DFT results

SrMgVF6 in Cccm; r²SCAN+U; net moment: 0.00 μB/atom
Sr9Ga20O34Cl10 in P-3, #147; r²SCANh; net moment: 0.00 μB/atom
LiAgF4 in C2/c, #15; r2SCAN; net moment: 0.00 μB/atom
Cu4WO5 in P-42m, #111; r2SCAN; net moment: 0.00 μB/atom
SrBiNbO5 in Pna21, #33; r2SCAN; net moment: 0.00 μB/atom
CoMoF5 in P-1; r²SCAN+U; net moment: 0.00 μB/atom
YMgIr in Pnma, #62; r2SCAN; net moment: 0.00 μB/atom
Cs2CuO2 in P6/mmm; r²SCAN+U+rVV10; net moment: 0.00 μB/atom
GeSi2O2 in P1, #1; r2SCAN; net moment: 0.00 μB/atom
Sr2CoPdAs2 in P-6m2, #187; PBEsol; net moment: 0.00 μB/atom
MnFeSi5 in P21/m, #11; r2SCAN; net moment: 0.00 μB/atom
Ca3CTe in C2/m, #12; r2SCAN (remark: the magnetic order is undecided); net moment: 0.02 μB/atom
Ca3Ti3Cu4 in Cmmm, #65; r2SCAN; net moment: 0.00 μB/atom
Hg3AuSi2OF13 in P1, #1; HSEsol; net moment: 0.00 μB/atom
V3Fe2C2 in I4/mmm, #139; PBEsol (remark: the magnetic order is undecided); net moment: 0.00 μB/atom
Zn3Fe2SiS8 in P-4; r2SCAN; net moment: 0.00 μB/atom
LaMoN3 in Pna21, #33; r²SCANh; net moment: 0.00 μB/atom
K2Nb3SbO11 in C2/c, #15; r2SCAN; net moment: 0.00 μB/atom
CuInO in Pc, #7; r2SCAN; net moment: 0.00 μB/atom
Bi2VO4 in P21/c, #14; r²SCAN+U+rVV10 (remark: the magnetic order is undecided); net moment: 0.00 μB/atom
MoFe3Al6Si2 in P4/mmm, #123; r2SCAN; net moment: 0.00 μB/atom
Ba5AuSb3 in P63/mcm, #193; r2SCAN; net moment: 0.00 μB/atom
In2B in Cmcm, #63; r2SCAN; net moment: 0.00 μB/atom
CdSn2 in R-3m, #166; r²SCAN+rVV10; net moment: 0.00 μB/atom